Within LDA, Al_Ga (site 2 of 2) in rhombohedral PuGa3 (1 in 24) is found to have a density of states N(E) averaged over approximately E_F ± 0.4 eV of 1.289 states/eV per atom, a total magnetic moment per cell of 0.010 μB and a largest on-site spin moment of 4.820 μB.

Within GGA-PBEsol, neutral Cu_Zr in ZrTiCu2Si4 in #99 (32-atom cell) is found to have a density of states N(E) averaged over approximately E_F ± 0.4 eV of 0.373 states/eV per atom.

Within GGA-PBEsol, neutral V_Pt (site 2 of 4) in Pt9AuCu2 in #123 (48-atom cell) is found to have a density of states N(E) averaged over approximately E_F ± 0.4 eV of 0.946 states/eV per atom.

Within r²SCAN, Cl_Te (site 3 of 6) in WMoSTe3 in #6 (1 in 12) is found to have a density of states N(E) averaged over approximately E_F ± 0.4 eV of 0.300 states/eV per atom.

Within LDA, P substituting for S in α-NiS in P63/mmc (under -1.5% of biaxial strain in the (0001) plane, 16.7% P) is found to have a density of states N(E) averaged over approximately E_F ± 0.4 eV of 0.589 states/eV per atom.

In_Sn in Sc3Ir2NiSn3 in #189 (16.7% In) was studied in r²SCAN, where its density of states N(E) averaged over approximately E_F ± 0.4 eV equals 0.381 states/eV per atom.

Cd_Mo in Mo (molybdenum) (1 in 32) was studied in GGA-PBEsol (remark: doubtful), where its density of states N(E) averaged over approximately E_F ± 0.4 eV equals 0.622 states/eV per atom.

Within rev-vdW-DF2, W2TiMoTe8 in #25 is found to have a density of states N(E) averaged over approximately E_F ± 0.4 eV of 0.449 states/eV per atom.

V substituting for Cr (site 1 of 2) in MoCrC2 in P-3m1 (1 in 8) was studied in r²SCAN, where its density of states N(E) averaged over approximately E_F ± 0.4 eV equals 0.501 states/eV per atom.

Within GGA-PBEsol, Sc7SnGeTe2 in Cm is found to have a density of states N(E) averaged over approximately E_F ± 0.4 eV of 1.076 states/eV per atom and an E_mix (ref. Sc7Ge2Te2 and Sc7Sn2Te2, both Imm2) of 2.404 meV atom⁻¹.

Within r2SCAN+rVV10, NiAuTe4 in P2/m is found to have a density of states N(E) averaged over approximately E_F ± 0.4 eV of 0.513 states/eV per atom.

Within HSE, In_Al in ReAl12 in #204 (2.08% In) is found to have a density of states N(E) averaged over approximately E_F ± 0.4 eV of 0.215 states/eV per atom.